Relaxed structures from a DFT study of these cases:
- an O vacancy with added F near the interface of amorphous HfO2 on amorphous SiO2
- an O vacancy near the interface of amorphous HfO2 on amorphous SiO2

They can include metastable forms and reference structures, such as a clean host or a free molecule. Learned potentials proposed many of the starting structures, and made any amorphous part.

A periodic cell (Hf40O149Si35, charge -2, net moment 2 μB), relaxed in r2SCAN:
224
Lattice="11 0 0 0 11 0 0 0 24.3671" pbc="T T T"
O 7.003 3.704 0.052
Si 7.936 2.371 0.176
Hf 8.04 7.343 0.17
Hf 3.314 10.802 0.179
O 1.226 3.214 0.55
O 0.749 8.745 0.557
O 6.952 1.273 0.91
Hf 4.314 7.639 0.886
O 9.266 2.8 1.042
O 1.622 0.263 1.159
Hf 10.571 4.604 1.151
O 6.239 8.001 1.214
O 9.01 8.71 1.416
Hf 10.774 10.441 1.383
O 8.725 5.806 1.471
Hf 7.219 10.091 1.489
O 3.92 0.94 1.855
O 3.439 9.303 1.869
O 8.934 0.152 1.964
Hf 2.103 2.044 2.121
O 0.657 5.841 2.268
O 3.452 6.734 2.449
O 4.157 3.431 2.538
O 0.094 1.308 2.718
Hf 5.607 1.991 2.707
O 5.8 10.818 2.914
O 7.357 3.018 2.971
O 0.197 9.165 2.988
Hf 9.221 1.886 3.111
O 9.817 4.11 3.211
Hf 1.637 7.652 3.211
Hf 7.91 4.977 3.259
O 7.527 9.173 3.322
O 1.424 3.379 3.446
Hf 9.331 8.321 3.439
Hf 3.711 10.47 3.503
O 6.005 5.549 3.629
Hf 4.047 5.133 3.68
O 2.444 0.956 3.926
Hf 0.409 4.989 4.331
O 8.377 6.699 4.312
O 8.188 0.612 4.378
O 10.947 7.129 4.395
O 2.766 8.768 4.447
O 2.214 5.995 4.545
O 5.301 1.697 4.628
Hf 6.664 10.146 4.875
O 10.049 2.313 5.132
Hf 1.178 1.99 5.155
O 4.673 10.202 5.22
O 3.925 3.912 5.309
O 9.308 9.12 5.332
O 7.693 4.462 5.42
O 6.167 8.2 5.452
O 4.503 6.324 5.567
O 0.318 0.173 5.774
O 1.342 3.941 5.814
Hf 6.578 6.251 5.755
O 10.203 5.325 6.006
Hf 9.23 0.311 6.11
Hf 4.146 8.4 6.145
Hf 9.9 7.331 6.24
Hf 4.453 2.239 6.396
Hf 9.152 3.606 6.581
Hf 2.816 5.183 6.597
O 2.477 1.659 6.657
O 7.326 10.655 6.705
O 8.402 1.843 7.138
O 8.102 6.87 7.052
O 0.509 8.114 7.132
O 2.804 9.751 7.378
Hf 0.849 10.159 7.384
O 4.968 0.581 7.515
O 3.22 7.056 7.462
O 5.959 2.931 7.593
O 0.005 3.101 7.831
O 9.819 10.389 7.844
O 3.48 3.743 7.943
O 5.13 8.785 7.879
O 1.29 5.576 7.955
O 5.919 5.817 8.004
Hf 6.819 1.052 8.261
O 8.795 4.299 8.434
Hf 1.824 2.367 8.731
O 0.912 0.533 8.842
Hf 1.721 7.464 8.777
Hf 4.099 10.391 8.944
Hf 7.846 6.095 8.95
Hf 10.856 4.65 9.111
O 9.839 6.587 9.178
Hf 5.174 4.047 9.259
Hf 4.936 7.412 9.336
O 3.467 1.322 9.473
O 0.484 8.99 9.592
O 6.184 10.474 9.576
O 8.495 1.213 9.678
O 3.239 8.528 9.669
O 6.957 7.649 9.806
O 3.894 5.802 9.876
Hf 10.134 10.926 9.871
O 6.052 2.262 10.036
O 6.927 4.7 10.197
O 1.134 6.314 10.416
Hf 8.043 2.985 10.63
O 9.11 9.312 10.702
O 9.928 3.761 10.811
Hf 10.447 7.69 10.851
Hf 7.096 9.382 10.995
O 4.059 3.71 11.051
O 4.011 10.629 11.226
O 5.139 8.355 11.326
O 10.757 0.906 11.399
Hf 4.123 1.73 11.413
Hf 2.605 5.162 11.443
Hf 0.566 2.721 11.545
O 8.949 6.634 11.779
Si 4.205 9.37 12.215
O 7.329 10.907 12.199
O 2.398 1.703 12.482
O 7.801 2.489 12.469
O 0.425 7.701 12.537
O 1.132 4.354 12.791
O 5.399 1.578 12.91
O 7.291 8.178 12.977
O 2.831 8.966 12.962
Si 6.965 1.223 13.055
O 3.485 6.032 13.06
Si 8.409 6.979 13.241
O 5.226 9.719 13.464
Si 1.701 1.412 13.932
O 0.414 2.384 13.896
O 7.702 5.768 14.044
Si 0.117 7.321 14.073
O 1.306 10.855 14.053
O 9.514 7.627 14.234
Si 6.224 8.664 14.156
O 9.595 4.019 14.304
Si 0.264 4.167 14.321
Si 2.055 9.448 14.316
Si 4.32 6.095 14.421
O 0.406 5.838 14.548
O 5.415 7.324 14.52
O 7.407 0.949 14.599
O 5.013 4.629 14.637
O 1.009 8.384 14.911
O 2.78 1.816 15.048
Si 8.398 4.736 15.102
O 7.155 9.39 15.273
O 3.168 9.668 15.465
Si 7.751 10.863 15.717
O 7.199 3.821 15.753
O 3.493 6.349 15.82
O 0.678 3.856 15.911
Si 5.589 3.895 15.967
O 9.327 10.942 16.149
O 4.967 2.422 16.263
O 9.045 5.541 16.356
Si 3.439 1.943 16.508
O 0.423 1.381 16.924
Si 3.416 9.989 17.01
O 7.038 0.227 17.121
Si 0.951 2.931 17.176
O 5.041 4.761 17.249
O 3.248 0.559 17.309
Si 4.196 6.152 17.268
O 4.956 9.737 17.312
Si 10.069 0.63 17.426
O 2.561 2.972 17.399
O 5.33 7.254 17.595
Si 8.977 5.714 17.944
O 2.519 9.04 17.953
Si 6.205 10.293 18.115
O 9.202 1.782 18.198
O 3.075 6.422 18.414
O 7.685 6.519 18.371
O 10.263 6.527 18.487
O 0.237 3.391 18.572
O 6.997 8.977 18.626
O 10.349 10.516 18.577
O 8.79 4.301 18.692
Si 6.469 7.452 18.711
Si 9.722 3.058 19.062
Si 2.636 7.862 19.058
O 5.864 0.172 19.421
O 1.217 7.688 19.75
Si 10.689 7.228 19.875
Si 9.831 10.175 20.081
O 5.94 7.06 20.194
O 3.699 8.366 20.191
O 9.829 8.565 20.22
O 8.339 10.734 20.35
Si 6.916 0.447 20.613
O 9.589 2.811 20.669
O 7.107 2.035 20.752
O 10.507 6.161 21.088
Si 4.712 7.521 21.141
O 10.803 10.896 21.163
Si 8.256 2.8 21.599
O 3.858 6.266 21.691
O 7.723 4.283 21.948
O 6.257 10.886 21.967
O 5.361 8.439 22.324
Si 0.355 0.327 22.62
O 0.916 1.869 22.576
O 1.02 7.5 22.637
O 5.153 4.24 22.666
Si 10.66 6.562 22.662
O 2.544 4.112 22.765
Si 3.819 5.142 22.878
O 1.657 10.277 22.9
O 8.438 2.014 23.019
Si 6.124 9.695 23.022
Si 6.651 4.636 23.127
O 9.406 7.419 23.141
Si 1.957 2.764 23.473
O 6.776 6.166 23.531
Si 1.545 8.704 23.551
O 10.771 5.305 23.686
O 10.378 0.036 23.843
O 3.147 8.661 23.84
O 7.509 9.332 23.77
O 3.138 1.732 23.881
O 3.887 5.95 24.264
O 5.276 10.243 24.308

A periodic cell (Hf40O149Si35, charge -2), relaxed in r2SCAN:
224
Lattice="11 0 0 0 11 0 0 0 24.3671" pbc="T T T"
O 7.022 3.701 0.077
Si 7.958 2.367 0.187
Hf 8.055 7.333 0.18
Hf 3.321 10.8 0.162
O 1.259 3.207 0.547
O 0.746 8.752 0.517
O 6.968 1.263 0.904
Hf 4.328 7.643 0.883
O 9.293 2.794 1.045
O 1.633 0.271 1.138
Hf 10.597 4.601 1.15
O 6.256 7.991 1.228
O 9.031 8.706 1.41
Hf 10.793 10.433 1.361
O 8.751 5.795 1.472
Hf 7.245 10.082 1.487
O 3.939 0.928 1.838
O 3.423 9.285 1.872
O 8.961 0.155 1.952
Hf 2.128 2.04 2.125
O 0.678 5.839 2.269
O 4.184 3.421 2.525
O 3.485 6.721 2.451
O 0.13 1.31 2.731
Hf 5.635 1.981 2.682
O 5.825 10.802 2.9
O 7.386 3.004 2.97
O 0.231 9.152 2.963
Hf 9.255 1.883 3.115
O 9.848 4.1 3.212
Hf 1.676 7.651 3.215
Hf 7.939 4.965 3.264
O 7.565 9.169 3.318
Hf 9.367 8.308 3.432
O 1.465 3.383 3.454
Hf 3.743 10.46 3.496
O 6.034 5.52 3.649
Hf 4.071 5.114 3.686
O 2.487 0.954 3.928
Hf 0.429 4.99 4.335
O 8.41 6.688 4.3
O 8.225 0.608 4.37
O 10.986 7.134 4.404
O 2.795 8.759 4.453
O 5.322 1.677 4.598
O 2.241 5.982 4.551
Hf 6.701 10.129 4.873
O 10.091 2.319 5.15
Hf 1.212 1.992 5.15
O 4.71 10.179 5.206
O 3.904 3.885 5.299
O 9.346 9.115 5.316
O 7.745 4.454 5.434
O 6.199 8.18 5.442
O 4.533 6.295 5.581
O 0.355 0.171 5.752
O 1.331 3.931 5.839
Hf 6.613 6.237 5.766
O 10.233 5.343 6.009
Hf 9.267 0.313 6.1
Hf 4.179 8.379 6.141
Hf 9.945 7.355 6.251
Hf 4.473 2.207 6.36
Hf 9.204 3.627 6.605
Hf 2.824 5.178 6.604
O 2.489 1.643 6.678
O 7.389 10.635 6.687
O 8.447 1.851 7.133
O 8.141 6.878 7.055
O 0.541 8.165 7.148
O 2.857 9.753 7.358
Hf 0.921 10.221 7.38
O 5.032 0.556 7.461
O 5.964 2.945 7.502
O 3.228 7.053 7.457
O 9.876 10.379 7.824
O 3.492 3.745 7.948
O 5.169 8.749 7.873
O 0.07 3.111 7.973
O 1.29 5.608 7.95
O 5.954 5.806 8.002
Hf 6.859 1.071 8.241
O 8.836 4.316 8.449
Hf 1.907 2.408 8.761
Hf 1.729 7.479 8.778
O 0.929 0.584 8.855
Hf 4.167 10.38 8.914
Hf 7.868 6.102 8.958
Hf 5.245 4.017 9.222
Hf 10.901 4.702 9.193
O 9.854 6.608 9.211
O 3.568 1.314 9.394
Hf 4.946 7.398 9.352
O 6.212 10.468 9.547
O 3.258 8.524 9.649
O 0.5 9.006 9.628
O 8.543 1.167 9.661
O 6.958 7.635 9.836
Hf 10.146 10.879 9.845
O 6.204 2.288 9.888
O 3.903 5.794 9.884
O 6.968 4.707 10.205
O 1.14 6.307 10.438
Hf 8.075 2.959 10.62
O 9.102 9.305 10.711
O 9.995 3.677 10.804
Hf 10.462 7.708 10.882
O 4.096 3.66 10.977
Hf 7.09 9.395 10.996
O 3.961 10.607 11.177
O 5.125 8.367 11.341
O 10.698 0.862 11.412
Hf 3.818 1.686 11.398
Hf 2.637 5.08 11.396
Hf 0.577 2.588 11.657
O 8.983 6.645 11.837
Si 4.174 9.389 12.215
O 7.231 10.935 12.181
O 7.7 2.5 12.448
O 2.271 1.469 12.632
O 0.427 7.776 12.571
O 5.248 1.612 12.82
O 1.196 4.248 12.803
Si 6.804 1.258 13.008
O 3.475 6.024 12.991
O 7.301 8.205 12.999
O 2.799 9.038 12.997
Si 8.42 7.009 13.286
O 5.195 9.741 13.46
O 0.333 2.335 13.925
Si 1.58 1.316 14.086
O 7.708 5.803 14.094
Si 0.117 7.317 14.083
Si 6.196 8.686 14.147
O 9.564 3.992 14.279
Si 0.237 4.137 14.304
O 9.525 7.656 14.283
O 1.159 10.774 14.271
Si 4.297 6.099 14.368
Si 2.038 9.416 14.393
O 0.364 5.801 14.452
O 5.384 7.334 14.47
O 7.232 0.98 14.569
O 4.988 4.635 14.601
O 1.071 8.274 14.978
O 2.676 1.809 15.14
Si 8.388 4.715 15.103
O 7.093 9.424 15.285
O 3.172 9.686 15.511
O 7.163 3.825 15.743
Si 7.647 10.928 15.696
O 3.46 6.358 15.76
O 0.678 3.87 15.887
Si 5.551 3.912 15.944
O 9.228 0.044 16.117
O 4.902 2.453 16.269
O 9.097 5.443 16.372
Si 3.387 1.97 16.571
O 0.351 1.429 16.929
O 6.956 0.283 17.116
Si 3.377 10.019 17.062
Si 0.901 2.971 17.182
O 5.011 4.8 17.213
Si 4.157 6.185 17.216
O 3.207 0.587 17.376
Si 9.982 0.686 17.412
O 4.905 9.765 17.392
O 2.505 3.002 17.456
O 5.276 7.301 17.547
Si 8.945 5.719 17.939
O 2.461 9.067 17.981
Si 6.179 10.331 18.137
O 9.132 1.839 18.202
O 7.634 6.558 18.209
O 3.034 6.44 18.363
O 0.16 3.462 18.549
O 10.213 6.55 18.493
O 10.262 10.553 18.547
Si 6.441 7.484 18.642
O 6.988 9.006 18.599
O 8.716 4.356 18.77
Si 9.663 3.104 19.074
Si 2.609 7.861 19.053
O 5.857 0.192 19.458
O 1.2 7.665 19.757
Si 10.665 7.236 19.879
O 5.945 7.065 20.13
Si 9.811 10.199 20.071
O 3.688 8.344 20.179
O 9.826 8.589 20.215
O 8.324 10.744 20.385
Si 6.907 0.464 20.65
O 9.582 2.821 20.677
O 7.099 2.052 20.782
O 10.481 6.166 21.088
Si 4.73 7.509 21.108
O 10.809 10.919 21.131
Si 8.258 2.812 21.618
O 3.901 6.242 21.667
O 7.733 4.293 21.976
O 6.248 10.904 22.004
O 5.385 8.434 22.284
Si 0.365 0.33 22.597
O 0.929 1.871 22.566
O 1.035 7.486 22.619
O 5.163 4.225 22.698
Si 10.669 6.555 22.661
O 2.558 4.109 22.757
Si 3.833 5.14 22.874
O 1.664 10.273 22.865
O 8.454 2.017 23.029
Si 6.13 9.678 23.022
Si 6.658 4.633 23.155
O 9.419 7.41 23.152
Si 1.978 2.757 23.462
Si 1.556 8.702 23.521
O 6.772 6.165 23.553
O 10.791 5.296 23.681
O 10.392 0.036 23.822
O 3.162 1.718 23.846
O 3.155 8.663 23.826
O 7.517 9.316 23.765
O 3.883 5.967 24.25
O 5.278 10.197 24.319

A periodic cell (Hf40O149Si35), relaxed in r2SCAN:
224
Lattice="11 0 0 0 11 0 0 0 24.3671" pbc="T T T"
O 7.032 3.686 0.111
Si 7.988 2.365 0.217
Hf 8.042 7.352 0.181
Hf 3.324 10.77 0.223
O 1.226 3.261 0.584
O 0.813 8.734 0.613
O 7.007 1.249 0.937
Hf 4.334 7.609 0.904
O 9.308 2.786 1.103
Hf 10.599 4.6 1.168
O 6.249 8.02 1.248
O 1.648 0.275 1.277
O 9.031 8.698 1.44
Hf 10.825 10.416 1.431
O 8.724 5.802 1.488
Hf 7.255 10.078 1.5
O 3.98 0.897 1.88
O 3.46 9.288 1.874
O 8.992 0.138 2.002
Hf 2.223 2.098 2.101
O 0.645 5.857 2.304
O 4.145 3.379 2.521
O 3.435 6.706 2.465
Hf 5.644 1.955 2.698
O 0.145 1.336 2.925
O 5.83 10.794 2.936
O 7.371 3.002 2.985
O 0.197 9.13 3.038
Hf 9.234 1.869 3.139
O 9.81 4.109 3.247
Hf 7.903 4.96 3.21
Hf 1.622 7.62 3.228
O 7.541 9.144 3.339
O 1.48 3.431 3.431
Hf 9.329 8.283 3.455
Hf 3.721 10.453 3.508
O 5.98 5.495 3.626
Hf 4.01 5.093 3.667
O 2.539 1.002 3.95
O 8.337 6.655 4.322
O 8.185 0.583 4.396
Hf 0.379 4.965 4.354
O 10.917 7.088 4.438
O 2.77 8.743 4.46
O 5.355 1.687 4.629
O 2.187 5.968 4.586
Hf 6.664 10.115 4.87
Hf 1.122 1.951 5.053
O 10.009 2.314 5.194
O 4.673 10.19 5.235
O 3.875 3.881 5.3
O 7.646 4.414 5.449
O 9.294 9.079 5.367
O 6.143 8.178 5.458
O 4.476 6.294 5.555
Hf 6.545 6.223 5.692
O 0.305 0.147 5.801
O 1.275 3.867 5.843
Hf 9.222 0.297 6.11
O 10.174 5.277 6.061
Hf 4.127 8.378 6.137
Hf 4.438 2.202 6.333
Hf 9.876 7.289 6.265
Hf 9.07 3.604 6.586
Hf 2.766 5.163 6.573
O 2.42 1.656 6.66
O 7.308 10.615 6.719
O 8.058 6.789 7.046
O 8.364 1.816 7.124
O 0.499 8.05 7.153
O 2.776 9.731 7.379
Hf 0.816 10.08 7.397
O 4.899 0.561 7.523
O 5.919 2.897 7.545
O 3.207 7.023 7.471
O 3.445 3.702 7.907
O 5.099 8.763 7.906
O 9.793 10.383 7.872
O 1.27 5.535 7.99
O 5.838 5.785 8.033
O 0.016 3.03 8.082
Hf 6.773 0.984 8.206
O 8.696 4.16 8.536
Hf 1.865 2.263 8.578
Hf 1.724 7.395 8.815
O 0.911 0.486 8.867
Hf 7.811 6.066 8.932
Hf 4.047 10.345 8.951
Hf 5.111 4.024 9.179
O 9.797 6.523 9.194
Hf 10.908 4.633 9.254
Hf 4.907 7.361 9.325
O 3.404 1.295 9.51
O 8.457 1.204 9.606
O 0.486 8.943 9.565
O 6.13 10.482 9.606
O 3.219 8.499 9.685
O 6.963 7.635 9.768
Hf 10.094 10.952 9.838
O 3.747 5.804 9.916
O 6.052 2.275 9.987
O 6.821 4.729 10.21
Hf 8.006 3.057 10.371
O 1.063 6.247 10.492
O 9.102 9.31 10.636
Hf 10.42 7.697 10.838
O 3.97 3.613 10.894
O 9.802 3.901 10.89
Hf 7.081 9.351 10.97
O 10.658 1.139 11.292
O 5.16 8.318 11.277
O 3.932 10.587 11.252
Hf 4.252 1.672 11.404
Hf 2.536 4.965 11.382
O 8.995 6.662 11.881
O 7.483 10.889 12.126
Si 4.204 9.294 12.177
O 2.579 1.924 12.41
O 8.237 2.387 12.374
Hf 10.389 2.663 12.448
O 0.365 7.948 12.531
O 5.688 1.72 12.785
Si 7.196 1.21 12.974
O 0.86 4.203 13
O 3.373 5.813 13.016
O 7.274 8.203 12.97
O 2.978 8.66 13.014
Si 8.428 7.075 13.308
O 5.252 9.765 13.368
Si 1.919 1.453 13.804
O 0.349 1.755 13.917
O 2.144 10.879 13.971
Si 0.084 7.665 14.08
Si 6.161 8.663 14.122
O 7.771 5.856 14.15
O 9.655 4.078 14.293
Si 4.274 6.028 14.331
O 5.328 7.302 14.336
O 9.479 7.834 14.29
Si 2.372 9.363 14.364
O 7.584 0.928 14.524
Si 0.271 4.601 14.479
O 5.068 4.624 14.585
O 0.429 6.183 14.615
O 2.757 2.234 14.941
O 1.006 8.695 14.903
Si 8.398 4.754 15.159
O 7.049 9.389 15.269
O 3.434 9.286 15.585
O 7.21 3.808 15.737
O 3.458 6.301 15.727
Si 7.675 10.856 15.722
O 0.695 3.948 15.885
Si 5.584 3.925 15.957
O 4.93 2.477 16.29
O 9.194 10.894 16.311
Si 3.375 2.025 16.404
O 9.16 5.426 16.407
O 3.09 0.522 16.896
O 0.281 1.469 16.885
O 6.767 0.308 16.973
Si 3.358 9.953 17.056
Si 0.887 2.971 17.163
O 5.077 4.859 17.2
Si 4.21 6.243 17.171
O 2.487 2.931 17.424
O 5.33 7.394 17.386
Si 9.999 0.671 17.497
O 4.744 9.859 17.806
Si 8.936 5.729 17.98
O 2.343 9.104 17.984
O 7.626 6.591 18.156
Si 6.173 10.419 18.17
O 9.125 1.819 18.275
O 3.118 6.523 18.333
O 0.139 3.495 18.508
O 10.2 6.55 18.533
Si 6.452 7.574 18.543
O 7.043 9.086 18.49
O 10.397 10.603 18.649
O 8.687 4.356 18.785
Si 9.666 3.121 19.096
Si 2.598 7.901 19.052
O 6.024 0.329 19.471
O 1.222 7.589 19.772
Si 10.679 7.226 19.915
O 5.908 7.175 20.019
Si 9.9 10.206 20.146
O 3.638 8.393 20.209
O 9.875 8.595 20.252
O 8.423 10.771 20.457
Si 7.025 0.529 20.701
O 9.665 2.891 20.71
O 7.203 2.115 20.846
O 10.481 6.16 21.124
Si 4.733 7.561 21.074
O 10.898 10.888 21.224
Si 8.357 2.872 21.676
O 3.97 6.262 21.668
O 6.316 10.952 22.021
O 7.816 4.343 22.054
O 5.42 8.476 22.245
O 0.973 1.876 22.625
Si 0.415 0.336 22.681
O 5.203 4.218 22.691
Si 10.661 6.57 22.688
O 1.018 7.516 22.659
O 2.593 4.116 22.774
Si 3.878 5.146 22.862
Si 6.144 9.714 23.014
O 1.719 10.289 22.987
O 8.547 2.05 23.076
Si 6.682 4.633 23.19
O 9.409 7.43 23.168
Si 1.982 2.802 23.518
O 6.752 6.163 23.611
Si 1.585 8.686 23.586
O 10.783 5.318 23.718
O 7.513 9.333 23.794
O 10.438 0.034 23.902
O 3.187 8.622 23.852
O 3.122 1.786 24.068
O 3.913 5.941 24.26
O 5.273 10.248 24.293

A periodic cell (Hf40O149Si35, charge -2, net moment 2 μB), relaxed in r2SCAN:
224
Lattice="11 0 0 0 11 0 0 0 24.3671" pbc="T T T"
O 7.026 3.689 0.056
Si 7.964 2.357 0.181
Hf 8.036 7.337 0.18
Hf 3.329 10.796 0.194
O 1.241 3.215 0.571
O 0.805 8.733 0.621
O 6.981 1.255 0.901
Hf 4.315 7.62 0.892
O 9.289 2.783 1.057
O 1.635 0.28 1.193
Hf 10.571 4.586 1.161
O 6.238 7.999 1.209
O 9.015 8.694 1.427
Hf 10.798 10.445 1.429
O 8.715 5.783 1.467
Hf 7.235 10.099 1.487
O 3.498 9.317 1.841
O 3.937 0.935 1.867
O 8.95 0.144 1.996
Hf 2.139 2.063 2.152
O 0.628 5.841 2.289
O 3.422 6.718 2.443
O 4.116 3.402 2.541
Hf 5.608 1.983 2.734
O 0.107 1.291 2.797
O 5.827 10.84 2.929
O 7.363 2.992 2.977
O 0.177 9.159 3.024
Hf 9.225 1.874 3.157
O 9.804 4.1 3.222
Hf 7.898 4.961 3.243
Hf 1.595 7.629 3.208
O 7.514 9.163 3.312
O 1.417 3.392 3.458
Hf 9.308 8.307 3.455
Hf 3.717 10.457 3.501
O 5.98 5.498 3.611
Hf 4.015 5.121 3.671
O 2.469 0.961 3.958
O 8.338 6.676 4.288
O 8.212 0.597 4.421
Hf 0.369 4.974 4.364
O 10.919 7.125 4.427
O 2.793 8.741 4.377
O 2.179 5.988 4.561
O 5.303 1.725 4.655
Hf 6.683 10.127 4.882
Hf 1.159 1.963 5.166
O 10.047 2.342 5.172
O 4.693 10.184 5.199
O 3.872 3.901 5.302
O 9.257 9.113 5.349
O 7.679 4.443 5.444
O 6.178 8.181 5.443
O 4.486 6.3 5.539
Hf 6.57 6.239 5.739
O 1.301 3.917 5.84
O 0.316 0.208 5.912
O 10.174 5.337 6.041
Hf 4.13 8.377 6.107
Hf 9.245 0.288 6.173
Hf 9.905 7.361 6.284
Hf 4.43 2.263 6.412
Hf 9.13 3.617 6.629
Hf 2.789 5.188 6.578
O 2.442 1.673 6.718
O 7.29 10.657 6.732
O 8.081 6.868 7.045
O 8.393 1.839 7.163
O 0.488 8.16 7.17
O 2.767 9.62 7.16
O 4.896 0.585 7.495
O 3.263 7.012 7.499
Hf 0.891 10.234 7.593
O 5.914 2.928 7.651
O 0.003 3.193 7.948
O 3.452 3.784 7.944
O 1.257 5.613 7.932
O 5.088 8.824 7.851
O 9.752 10.353 7.906
O 5.891 5.835 8.004
Hf 6.758 0.998 8.242
O 8.764 4.322 8.496
Hf 1.804 2.394 8.733
Hf 1.701 7.474 8.73
Hf 3.851 10.397 8.814
O 0.627 0.763 8.927
Hf 7.801 6.127 8.941
Hf 10.847 4.755 9.173
O 9.815 6.648 9.154
Hf 5.097 4.077 9.288
Hf 4.912 7.459 9.291
O 3.395 1.381 9.496
O 3.193 8.541 9.641
O 0.485 9.053 9.598
O 6.199 10.526 9.595
O 8.396 1.289 9.683
O 6.928 7.685 9.788
O 3.896 5.841 9.943
Hf 9.97 10.997 9.899
O 5.945 2.324 10.141
O 6.855 4.748 10.212
O 1.092 6.337 10.394
Hf 7.978 3.054 10.616
O 9.052 9.318 10.704
O 9.914 3.757 10.819
Hf 10.427 7.761 10.829
O 3.831 3.678 11.018
Hf 7.028 9.414 10.992
O 3.961 10.651 11.241
O 5.101 8.369 11.307
Hf 4.2 1.707 11.398
O 10.562 0.929 11.504
Hf 2.575 5.227 11.46
Hf 0.414 2.676 11.663
O 8.957 6.639 11.754
Si 4.182 9.383 12.204
O 7.351 10.932 12.209
O 2.385 1.755 12.419
O 7.795 2.534 12.462
O 0.421 7.725 12.516
O 1.128 4.384 12.78
O 5.42 1.591 12.95
O 7.28 8.172 12.965
O 2.83 8.947 12.971
Si 6.995 1.248 13.062
O 3.489 6.06 13.057
Si 8.407 6.984 13.213
O 5.228 9.725 13.439
Si 1.772 1.445 13.899
O 0.462 2.404 13.896
O 7.716 5.766 14.021
O 1.372 10.892 14.041
Si 0.111 7.358 14.053
Si 6.23 8.68 14.143
O 9.506 7.636 14.211
O 9.628 4.04 14.299
Si 0.291 4.218 14.331
Si 2.068 9.463 14.317
Si 4.33 6.115 14.421
O 0.432 5.882 14.544
O 5.421 7.342 14.527
O 7.466 0.981 14.602
O 5.022 4.647 14.629
O 0.98 8.434 14.898
O 2.846 1.863 15.011
Si 8.418 4.753 15.091
O 7.165 9.415 15.25
O 3.181 9.646 15.471
O 7.218 3.841 15.742
Si 7.781 10.876 15.711
O 3.495 6.36 15.815
O 0.71 3.886 15.907
Si 5.609 3.915 15.959
O 9.354 10.934 16.161
O 5 2.439 16.269
O 9.067 5.557 16.345
Si 3.47 1.96 16.491
O 0.44 1.403 16.906
Si 3.43 9.996 17.01
O 7.061 0.235 17.113
Si 0.972 2.948 17.168
O 5.058 4.783 17.239
O 3.252 0.571 17.274
Si 4.203 6.168 17.264
O 4.971 9.759 17.311
Si 10.098 0.639 17.428
O 2.583 2.983 17.382
O 5.33 7.275 17.593
Si 8.988 5.726 17.936
O 2.538 9.056 17.968
Si 6.227 10.307 18.11
O 9.226 1.791 18.194
O 7.686 6.526 18.345
O 3.081 6.43 18.409
O 10.269 6.536 18.492
O 0.255 3.406 18.561
O 7.009 8.985 18.623
O 10.401 10.541 18.591
O 8.804 4.309 18.676
Si 6.477 7.461 18.705
Si 9.74 3.071 19.055
Si 2.649 7.868 19.065
O 5.889 0.193 19.412
O 1.23 7.689 19.756
Si 10.701 7.234 19.882
Si 9.861 10.187 20.087
O 5.955 7.059 20.186
O 3.713 8.359 20.2
O 9.846 8.576 20.215
O 8.368 10.751 20.325
Si 6.944 0.455 20.605
O 9.611 2.828 20.662
O 7.134 2.042 20.758
O 10.518 6.168 21.096
Si 4.731 7.513 21.147
O 10.815 10.89 21.194
Si 8.283 2.807 21.603
O 3.884 6.251 21.694
O 7.742 4.285 21.956
O 6.293 10.876 21.951
O 5.384 8.436 22.321
O 0.916 1.857 22.611
Si 0.36 0.315 22.658
O 5.168 4.22 22.672
Si 10.658 6.556 22.676
O 1.012 7.502 22.67
O 2.554 4.098 22.769
Si 3.834 5.124 22.881
O 1.662 10.267 22.94
O 8.478 2.018 23.02
Si 6.141 9.697 23.017
Si 6.664 4.623 23.136
O 9.399 7.409 23.147
Si 1.968 2.756 23.493
O 6.775 6.154 23.541
Si 1.561 8.691 23.588
O 10.771 5.295 23.695
O 3.168 8.64 23.836
O 7.519 9.33 23.776
O 10.386 0.009 23.879
O 3.151 1.728 23.895
O 3.896 5.928 24.268
O 5.288 10.27 24.283
